Compound; Symmetry; Case; Method; Remark; Result
AlNbO4; Cmmm; neutral Al vacancy, under +2% of biaxial strain in the (001) plane ({001} on the underlying tetragonal axes), 24-atom cell; SCAN; -; "total magnetic moment per cell 3 Bohr magnetons; maximum local spin moment 0.464 Bohr magnetons"
(11-20)-oriented Ga5P4As surface; R3m; 7.8 Å film; DFT-PBEsol; -; VBM depth below vacuum 5.3 eV
Co2NiSi6; P-3m1; neutral Ni-on-Si antisite (next to 1 Co and 3 Ni), 36-atom cell, from the pure elements; DFT-r2SCAN; doubtful: it includes the strain energy of another functional's geometry; ΔEf 1.1 eV
Ti2CN; R-3m; Ti-site Mo (Mo_Ti), 7.14% Mo; DFT-PBEsol; -; mean density of states in a window of roughly ±0.4 eV centred on EF 0.311 states/eV per atom
(100)-oriented Al4N3F3 surface; C2; 16.2 Å film; PET-MAD-S 1.6+D3(BJ) (machine-learned potential); -; surface energy 2.2 J m-2
Sc3Al2N5; C2/m; (110) surface, 11.6 Å film; DFT-PBEsol; -; E_vac − E_CBM 4.0 eV
ZrTa2; I4/mmm; -; DFT-PBEsol; -; "mean density of states in a window of roughly ±0.2 eV centred on EF 1.284 states/eV per atom; avg. Fermi velocity vF 3.700 10⁵ m/s"
rhombohedral Al4C3; -; neutral C vacancy (V_C) (6-fold site), under +1.5% of biaxial strain in the (0001) plane, 49-atom cell; DFT-r2SCAN; -; "total magnetic moment per cell 2 Bohr magnetons; maximum local spin moment 0.060 Bohr magnetons"
In3GaSe4; P3m1; neutral In vacancy (site 2 of 3), 32-atom cell, from the pure elements; DFT (LDA); doubtful: it includes the strain energy of another functional's geometry; ΔEf 2.4 eV
MoGe; P213; -; DFT-PBE; -; "cell length a 4.995 Å; ρ 8.987 g cm⁻³; average nearest-neighbor distance 2.505 Å; closest atom–atom distance 2.505 Å"
Sn3Si2GeO12; P2; -; DFT-r2SCAN; -; formation energy from the elements -2.0 eV atom⁻¹
PbSe; -; film with its surfaces parallel to the (001) planes, about 9 Å thick; DFT-PBEsol; -; calculated min. direct gap 0.745 eV